First-principles data

Q: What does DFT (r2SCAN) give for the neutral V_Ge defect in Ca8Mg7Ge9O32 [P1]?
A: The net moment change per monovacancy (ΔM_vac) is 0.00 Bohr magnetons.

Task: estimate the DFT (r2SCAN) result for the neutral V_O defect in ordered Mg0.5Zn0.5O [Pmc2_1].
Answer: net moment change per monovacancy (ΔM_vac) 0.00 Bohr magnetons

Task: estimate the DFT (r2SCAN) result for the neutral V_Ge defect in LaGeBO5 [P3_1].
Answer: net moment change per monovacancy (ΔM_vac) 2 Bohr magnetons

Q: What does DFT (r2SCAN) give for the neutral v_N defect in Mn2FeVN4 [P4/mmm]?
A: The net moment change per monovacancy (ΔM_vac) is -0.69 Bohr magnetons.

Task: estimate the DFT (r2SCAN) result for the neutral V_O defect in Ca2AlNbO6 [R3].
Answer: net moment change per monovacancy (ΔM_vac) 0.00 Bohr magnetons

Q: What does r2SCAN+rVV10 give for the neutral V_Cd defect in Cs2CdSe2 [Ibam]?
A: The net moment change per monovacancy (ΔM_vac) is 0.00 Bohr magnetons.

Task: estimate the r2SCAN+rVV10 result for the neutral V_Pb defect in Pb7SnTe8 [P-1].
Answer: net moment change per monovacancy (ΔM_vac) 0.00 Bohr magnetons

Task: estimate the r2SCAN+U result for the neutral V_O defect in CdCl2-type NiO2.
Answer: net moment change per monovacancy (ΔM_vac) 0.00 Bohr magnetons

Q: What does DFT (r2SCAN) give for a neutral O vacancy in RbBa3Ir6O19 [R3]?
A: The net moment change per monovacancy (ΔM_vac) is 0.37 Bohr magnetons.

Task: estimate the DFT (r2SCAN) result for the neutral V_Sc defect in ScHfCN [P4/mmm].
Answer: net moment change per monovacancy (ΔM_vac) 0.84 Bohr magnetons

Task: estimate the DFT (r2SCAN) result for the neutral V_Nb defect in MgNb2O4 [Pnnm].
Answer: net moment change per monovacancy (ΔM_vac) 1 Bohr magnetons

Q: What does DFT (r2SCAN) give for the neutral V_C defect in TaNbC [Pmc2_1]?
A: The net moment change per monovacancy (ΔM_vac) is 0.00 Bohr magnetons.

Task: estimate the DFT (r2SCAN) result for a neutral K vacancy in RbKSi2 [I41/acd].
Answer: net moment change per monovacancy (ΔM_vac) 0.78 Bohr magnetons

Q: What does DFT (r2SCAN) give for the neutral V_O defect in Y2Zn4ThO4S5 [P-4m2]?
A: The net moment change per monovacancy (ΔM_vac) is 0.00 Bohr magnetons.

Q: What does DFT (r2SCAN) give for a neutral O vacancy in SrLa3Sc2Ir2O12 [P1]?
A: The net moment change per monovacancy (ΔM_vac) is -0.02 Bohr magnetons.

Task: estimate the DFT (r2SCAN) result for the neutral V_Cu defect in CuCd2MnS4 [I-42m].
Answer: net moment change per monovacancy (ΔM_vac) -1 Bohr magnetons

Task: estimate the DFT (r2SCAN) result for a neutral Zn vacancy in CaZn3Al2 [P6/mmm].
Answer: net moment change per monovacancy (ΔM_vac) 0.00 Bohr magnetons

Q: What does DFT (r2SCAN) give for the neutral V_In defect in Ba5In3HfTa3O18 [P1]?
A: The net moment change per monovacancy (ΔM_vac) is 1 Bohr magnetons.

Task: estimate the DFT (r2SCAN) result for the neutral V_O defect in delafossite CuAlO2 [R-3m].
Answer: net moment change per monovacancy (ΔM_vac) 0.00 Bohr magnetons

Q: What does DFT (r2SCAN) give for the neutral V_O defect in CaPtSiO5 [C2/c]?
A: The net moment change per monovacancy (ΔM_vac) is 0.00 Bohr magnetons.

Q: What does DFT (r2SCAN) give for the neutral V_O defect in rutile SnO2 [P4_2/mnm]?
A: The net moment change per monovacancy (ΔM_vac) is 0.00 Bohr magnetons.

Task: estimate the DFT (r2SCAN) result for the neutral V_O defect in Ca2IrTaO6 [P2_1/c].
Answer: net moment change per monovacancy (ΔM_vac) 0.00 Bohr magnetons

Task: estimate the DFT (r2SCAN) result for the neutral V_O defect in CaMgO2 [Pmmn].
Answer: net moment change per monovacancy (ΔM_vac) 0.00 Bohr magnetons

Q: What does DFT (r2SCAN) give for the neutral V_Be defect in Be2SbI [I-42d]?
A: The net moment change per monovacancy (ΔM_vac) is 0.00 Bohr magnetons.

Task: estimate the DFT (r2SCAN) result for the neutral V_O defect in Li2BaTa2O7 [I4/mmm].
Answer: net moment change per monovacancy (ΔM_vac) 0.00 Bohr magnetons

Q: What does hybrid DFT (HSE06) give for the neutral V_O defect in CaGa4O7 [C2/c]?
A: The net moment change per monovacancy (ΔM_vac) is 0.00 Bohr magnetons.

Q: What does DFT (r2SCAN) give for the neutral V_O defect in NaSr3Mn4O12 [P-3m1]?
A: The net moment change per monovacancy (ΔM_vac) is 1 Bohr magnetons.

Task: estimate the DFT (r2SCAN) result for the neutral V_O defect in Ca2ScRhO6 [P2_1/c].
Answer: net moment change per monovacancy (ΔM_vac) -2 Bohr magnetons

Q: What does DFT (r2SCAN) give for a neutral Ti vacancy in Bi2TiO5 [Cmc21]?
A: The net moment change per monovacancy (ΔM_vac) is 2 Bohr magnetons.

Q: What does r2SCAN+rVV10 give for a neutral Ge vacancy in GeTe3 [Pmm2]?
A: The net moment change per monovacancy (ΔM_vac) is 0.00 Bohr magnetons.

Q: What does DFT (r2SCAN) give for a neutral N vacancy in Ti4ReN5 [I4/m]?
A: The net moment change per monovacancy (ΔM_vac) is 0.00 Bohr magnetons.

Task: estimate the DFT (r2SCAN) result for the neutral V_N defect in Sc3Mo4N8 [P6_3/mmc].
Answer: net moment change per monovacancy (ΔM_vac) 0.00 Bohr magnetons